Calculated properties

Task: estimate the TPSS result for a (010) slab of monoclinic SnSi₆C (Cm) (9.1 Å thick film).
Answer: vacuum work function 4.65 eV

Task: estimate the BEEF-vdW result for the (100) surface of LiCe2O3H (Immm) (5.2 Å film).
Answer: vacuum work function 2.71 eV

Task: estimate the PBEsol result for a (110) slab of monoclinic RuFeP₄ (P2/m) (7.3 Å thick film).
Answer: vacuum work function 4.99 eV

Q: What does vdW-DF3-opt1 give for a (010) slab of monoclinic Zr₂Ta₃Si₄ (P2₁/c) (6.8 Å thick film)?
A: The vacuum work function is 3.88 eV.

Q: What does LDA give for a (100) slab of tetragonal MnGe₂ (I4/mcm) (11.7 Å thick film)?
A: The vacuum work function is 4.77 eV.

Q: What does r²SCAN+rVV10 give for a (110) slab of orthorhombic Sr₂Ni₃ (Cmce) (4.5 Å thick film)?
A: The vacuum work function is 2.12 eV.

Task: estimate the PBEsol result for a (100) slab of monoclinic Sc₅Fe (C2/m) (15.3 Å thick film).
Answer: vacuum work function 3.15 eV

Q: What does r²SCAN+SOC give for a (100) slab of orthorhombic YRu₂CP (Cmcm) (3.7 Å thick film)?
A: The vacuum work function is 4.17 eV.

Task: estimate the WC result for a (110) slab of orthorhombic Ti₂Ni₃Si₄ (Cmce) (7.0 Å thick film).
Answer: vacuum work function 4.46 eV

Task: estimate the LDA result for the (11-20) surface of Be2Hf (P6/mmm) (7.5 Å film).
Answer: vacuum work function 4.44 eV

Task: estimate the PBEsol result for a (001) slab of orthorhombic Ti₂NbPt₃ (Imma) (11.8 Å thick film).
Answer: vacuum work function 4.42 eV

Task: estimate the r2SCAN result for Ta_Zr (next to 3 S and 3 Se) in a sheet of Zr₂TiS₃Se₃ (substituted fraction x = 1/6).
Answer: vacuum work function 5.40 eV

Q: What does PBEsol give for the (11-20) surface of YAu2In (P63/mmc) (9.4 Å film)?
A: The vacuum work function is 4.15 eV.

Q: What does vdW-DF-C09 give for a (110) slab of tetragonal Ru₃ZnSi₂ (P4/mmm) (8.2 Å thick film)?
A: The vacuum work function is 4.77 eV.

Task: estimate the WC result for the (110) surface of Y8FeGa2 (C2/m) (9.5 Å film).
Answer: vacuum work function 2.48 eV

Task: estimate the SG4 result for a (100) slab of monoclinic Au₄Ag₅In (C2/m) (21.7 Å thick film) (remark: doubtful: the k-mesh, or the interpolation on it, may be too coarse).
Answer: vacuum work function 4.37 eV